DFT results

Compound  Symmetry  Case  Functional  Result
He (helium)  #194  at 1.5 GPa  r²SCAN+D3(BJ)  C33 13.59 GPa; C44 2.99 GPa; Poisson's ratio (Hill) 0.278
CoPt₅Si₃ (cobalt platinum silicide)  #119  -  DFT (PBEsol)  C33 388.2 GPa; C44 63.87 GPa; Poisson's ratio (Hill) 0.337; polycrystalline longitudinal elastic wave velocity v_l 4.938 km s⁻¹; shear sound speed (polycrystalline) 2.451 km s⁻¹; elastic Debye temperature θ_D 334.8 K
ordered CdS₀.₂₅Se₀.₅Te₀.₂₅  #123  -  DFT (r2SCAN)  C33 108.8 GPa; C44 29.03 GPa; Poisson's ratio (Hill) 0.294; polycrystalline longitudinal elastic wave velocity v_l 3.995 km s⁻¹; shear sound speed (polycrystalline) 2.158 km s⁻¹; elastic Debye temperature θ_D 249.3 K
NaInHfF6  P312  -  DFT (PBEsol)  C33 21.94 GPa; C44 8.46 GPa; Poisson's ratio (Hill) 0.351; polycrystalline longitudinal elastic wave velocity v_l 2.766 km s⁻¹; shear sound speed (polycrystalline) 1.325 km s⁻¹; elastic Debye temperature θ_D 168.4 K
Zr3Zn4Si2  P-62m  -  DFT (PBEsol)  C33 188.2 GPa; C44 104.4 GPa; Poisson's ratio (Hill) 0.334; polycrystalline longitudinal elastic wave velocity v_l 5.360 km s⁻¹; shear sound speed (polycrystalline) 2.679 km s⁻¹; elastic Debye temperature θ_D 354.5 K
Cd2SnS3  P-3m1  -  BEEF-vdW  C33 94.39 GPa; C44 28.29 GPa; Poisson's ratio (Hill) 0.308; polycrystalline longitudinal elastic wave velocity v_l 4.273 km s⁻¹; shear sound speed (polycrystalline) 2.252 km s⁻¹; elastic Debye temperature θ_D 264.6 K
Cs-Sr-Bi compound CsSrBi  #129  -  DFT (LDA)  C33 28.37 GPa; C44 4.21 GPa; Poisson's ratio (Hill) 0.314; polycrystalline longitudinal elastic wave velocity v_l 2.266 km s⁻¹; shear sound speed (polycrystalline) 1.180 km s⁻¹; elastic Debye temperature θ_D 109.8 K
Sr4CaZn  P4/mmm  -  DFT (r2SCAN)  C33 23.28 GPa; C44 10.07 GPa; Poisson's ratio (Hill) 0.278; polycrystalline longitudinal elastic wave velocity v_l 3.074 km s⁻¹; shear sound speed (polycrystalline) 1.704 km s⁻¹; elastic Debye temperature θ_D 159.4 K
Sc-Ni-In compound Sc₂NiIn₈  #123  -  DFT (PBEsol)  C33 122.1 GPa; C44 25.08 GPa; Poisson's ratio (Hill) 0.311; polycrystalline longitudinal elastic wave velocity v_l 3.884 km s⁻¹; shear sound speed (polycrystalline) 2.034 km s⁻¹; elastic Debye temperature θ_D 244.8 K
Ti-V-W compound Ti₂VW₃  #123  -  DFT (PBEsol)  C33 298.6 GPa; C44 44.50 GPa; Poisson's ratio (Hill) 0.395; polycrystalline longitudinal elastic wave velocity v_l 4.709 km s⁻¹; shear sound speed (polycrystalline) 1.960 km s⁻¹; elastic Debye temperature θ_D 267.3 K
YAuSi (yttrium gold silicide)  #194  same cell size and shape as YCuSi  DFT (PBEsol)  C33 157.6 GPa; C44 80.61 GPa; Poisson's ratio (Hill) 0.309; polycrystalline longitudinal elastic wave velocity v_l 5.260 km s⁻¹; shear sound speed (polycrystalline) 2.763 km s⁻¹; elastic Debye temperature θ_D 350.9 K
Rh₈Ge (rhodium germanide)  #139  -  DFT (PBEsol)  C33 389.1 GPa; C44 141.1 GPa; Poisson's ratio (Hill) 0.330; polycrystalline longitudinal elastic wave velocity v_l 5.839 km s⁻¹; shear sound speed (polycrystalline) 2.940 km s⁻¹; elastic Debye temperature θ_D 411.4 K
Sc-Ru-In compound Sc₅Ru₄In  #123  -  DFT (r2SCAN)  C33 154.9 GPa; C44 49.26 GPa; Poisson's ratio (Hill) 0.305; polycrystalline longitudinal elastic wave velocity v_l 5.223 km s⁻¹; shear sound speed (polycrystalline) 2.768 km s⁻¹; elastic Debye temperature θ_D 354.5 K
Au₄Ga₃Sb₃ (gold gallium antimonide)  #156  -  DFT (r2SCAN)  C33 115.7 GPa; C44 5.04 GPa; Poisson's ratio (Hill) 0.443; polycrystalline longitudinal elastic wave velocity v_l 3.122 km s⁻¹; shear sound speed (polycrystalline) 1.001 km s⁻¹; elastic Debye temperature θ_D 120.9 K
Nb2V2Si4As3P  I4mm  -  DFT (PBEsol)  C33 353.9 GPa; C44 84.58 GPa; Poisson's ratio (Hill) 0.232; polycrystalline longitudinal elastic wave velocity v_l 7.129 km s⁻¹; shear sound speed (polycrystalline) 4.214 km s⁻¹; elastic Debye temperature θ_D 567.6 K
YLaSbAs  #160  -  hybrid DFT (HSE06)  C33 108.1 GPa; C44 55.29 GPa; Poisson's ratio (Hill) 0.242; polycrystalline longitudinal elastic wave velocity v_l 4.513 km s⁻¹; shear sound speed (polycrystalline) 2.633 km s⁻¹; elastic Debye temperature θ_D 281.4 K